We ran hybrid DFT (HSE06) on a substitutional gallium dopant complexed with a substitutional gold dopant in diamond cubic Si [Fd-3m] (charge -1, spin 1/2, about Cs symmetry, nucleus: Ga with 3 Si at 2.39 Å and 1 Au at 2.65 Å, part of the defect, 3.89 Å from the atom with the most spin) and found that its Voronoi spin population of the atom is 0.008 electrons, its local s-channel spin population (PAW-sphere projection) is -0.001 electrons, its p-orbital spin population in the atom's PAW sphere is 0.004 electrons and its d-projected spin magnetization within the atom's PAW sphere is 0.006 electrons.
When a silicon antisite on the carbon site complexed with silicon-site gallium in 4H-SiC (4H polytype, charge 0, spin 1/2, on the hexagonal site of Si and the quasi-cubic site of C, about Cs symmetry, nucleus: Si with 3 C at 1.87 to 1.88 Å and 1 Si at 2.15 Å, 2.15 Å from the atom with the most spin, mean of 2 alike) is calculated with r2SCAN on HSE06 geometries, the Voronoi spin population of the atom is 0.019 electrons.